crystal	space group	functional	heat of formation [eV/atom]
Rb3Th2PuSe6	C2/m	r2SCAN+rVV10	-1.8